{"formula": "CsHBr2", "sg": "I4/mcm", "case": "strained +2.25% in shear between [110] and [001]", "xc": "HSE06", "remark": "doubtful", "hole mass (harmonic mean over directions) [m_e]": 1.428}
{"formula": "Na2CdSiS4", "sg": "I-42m", "xc": "MN15-L", "hole mass (harmonic mean over directions) [m_e]": 1.347}
{"formula": "PbGe2Si3N8", "sg": "Pm", "xc": "r²SCAN", "remark": "doubtful", "hole mass (harmonic mean over directions) [m_e]": 1.914}
{"formula": "PtN2", "sg": "Pa-3", "case": "-1.5% biaxial strain in the (111) plane, other dimensions held", "xc": "N12", "hole mass (harmonic mean over directions) [m_e]": 0.281, "energy relative to the unstrained cell [meV/atom]": 10.30, "mean in-plane stress, positive in tension [GPa]": -11.79}
{"formula": "SbAs5S3Se6", "sg": "Cm", "xc": "rev-vdW-DF2", "remark": "doubtful: the gap is so narrow that the bands may be inverted", "hole mass (harmonic mean over directions) [m_e]": 0.219}
{"formula": "Mg2Mn2S3Se", "sg": "Cm", "case": "+1% uniaxial strain along [001]", "xc": "PBEsol", "remark": "doubtful", "hole mass (harmonic mean over directions) [m_e]": 1.203}
{"formula": "Zn7Se6Te", "sg": "R3m", "xc": "WC", "hole mass (harmonic mean over directions) [m_e]": 0.282}
{"formula": "ZrLiCsF6", "sg": "P312", "xc": "vdW-DF-cx", "hole mass (harmonic mean over directions) [m_e]": 2.634}
{"formula": "silicon disulfide (SiS2)", "sg": "C2221", "xc": "PBEsol", "hole mass (harmonic mean over directions) [m_e]": 1.905}
{"formula": "chalcopyrite cadmium tin phosphide", "sg": "I-42d", "case": "biaxial ε∥ = +2%, (100) plane", "xc": "PBEsol", "remark": "doubtful: the gap is so narrow that the bands may be inverted", "hole mass (harmonic mean over directions) [m_e]": 0.065}
{"formula": "cesium hydride (CsH)", "sg": "Pm-3m", "case": "biaxial ε∥ = +1%, (111) plane", "xc": "r²SCAN", "hole mass (harmonic mean over directions) [m_e]": 0.513, "energy relative to the unstrained cell [meV/atom]": 0.316, "mean in-plane stress, positive in tension [GPa]": 0.220}
{"formula": "C4H10N4S2", "sg": "P-1", "case": "at 4 GPa", "xc": "r²SCAN+rVV10", "remark": "doubtful", "hole mass (harmonic mean over directions) [m_e]": 1.890}
{"formula": "2H delafossite silver aluminate", "case": "strained +6.75% in shear between [0001] and [11-20]", "xc": "AM05", "remark": "doubtful", "hole mass (harmonic mean over directions) [m_e]": 3.986}
{"formula": "Si2H8N2", "sg": "P21/c", "case": "P = 2 GPa", "xc": "LDA", "remark": "doubtful", "hole mass (harmonic mean over directions) [m_e]": 1.383}
{"formula": "Ge3SiC4", "sg": "P-6m2", "case": "-1% uniaxial strain along [11-20]", "xc": "HLE16", "hole mass (harmonic mean over directions) [m_e]": 0.976}
{"formula": "HgCd3S4", "sg": "R3m", "xc": "PBEsol", "hole mass (harmonic mean over directions) [m_e]": 0.173}
{"formula": "Rb4CuAgP2", "sg": "Cm", "xc": "vdW-DF2", "remark": "doubtful", "hole mass (harmonic mean over directions) [m_e]": 1.720}
{"formula": "GeF2O3S2", "sg": "P3121", "xc": "rev-vdW-DF2", "hole mass (harmonic mean over directions) [m_e]": 1.271}
{"formula": "Zn5SeTe4", "sg": "Cm", "case": "+2% uniaxial strain along [001]", "xc": "LDA", "hole mass (harmonic mean over directions) [m_e]": 0.186, "energy relative to the unstrained cell [meV/atom]": 2.647, "uniaxial stress, positive in tension [GPa]": 1.610}
{"formula": "C2Br3N", "sg": "P21/c", "case": "P = 1.5 GPa", "xc": "HISS+SOC", "remark": "doubtful", "hole mass (harmonic mean over directions) [m_e]": 2.368}
{"formula": "Al4PBiSb2", "sg": "I-42m", "xc": "TASK", "hole mass (harmonic mean over directions) [m_e]": 0.232}
{"formula": "CaTiN2", "sg": "I-42d", "xc": "r²SCAN", "hole mass (harmonic mean over directions) [m_e]": 1.182}
{"formula": "K2TeO2F4", "sg": "I4/m", "xc": "PBEsol", "remark": "doubtful", "hole mass (harmonic mean over directions) [m_e]": 7.405}
{"formula": "silicon tetrachloride (SiCl4)", "sg": "I-43m", "xc": "PBEsol+D3(BJ)", "hole mass (harmonic mean over directions) [m_e]": 2.952}
{"formula": "Bi3AsS2Te4", "sg": "R3m", "xc": "rev-vdW-DF2", "remark": "doubtful: the gap is so narrow that the bands may be inverted", "hole mass (harmonic mean over directions) [m_e]": 0.178}
{"formula": "fcc argon", "sg": "Fm-3m", "xc": "HSE06+D3", "remark": "doubtful: two programs disagree under rVV10", "hole mass (harmonic mean over directions) [m_e]": 3.528}
{"formula": "ordered Cd0.4Zn0.6S0.2Te0.8", "sg": "R3m", "xc": "r²SCAN", "hole mass (harmonic mean over directions) [m_e]": 0.250}
{"formula": "C7H6ClN3O4S2", "sg": "P1", "case": "+1.5% biaxial strain in the (001) plane", "xc": "LDA", "remark": "doubtful", "hole mass (harmonic mean over directions) [m_e]": 5.828}
{"formula": "Al2Ga4AsSb5", "sg": "C2", "case": "biaxial ε∥ = +1%, (001) plane", "xc": "r²SCAN", "hole mass (harmonic mean over directions) [m_e]": 0.104, "energy relative to the unstrained cell [meV/atom]": 1.832, "mean in-plane stress, positive in tension [GPa]": 1.079}
{"formula": "ordered Cd0.5Hg0.5BeSe2", "sg": "I-42m", "xc": "r²SCAN", "hole mass (harmonic mean over directions) [m_e]": 0.287}
{"formula": "C4Si", "sg": "R3m", "case": "uniaxial strain ∥ [0001]: +2.4%", "xc": "r²SCAN", "hole mass (harmonic mean over directions) [m_e]": 0.519, "energy relative to the unstrained cell [meV/atom]": 10.97, "uniaxial stress, positive in tension [GPa]": 19.11}
{"formula": "Zn6Te5S", "sg": "I222", "xc": "PBEsol", "remark": "doubtful", "hole mass (harmonic mean over directions) [m_e]": 0.339}